DFT results

r2SCAN, with a core hole predicts that klockmannite cupric selenide has a mean Cu 2p3/2 binding energy with a core hole of 932.15 eV and a range of the Cu 2p3/2 binding energies over the sites of 0.01 eV.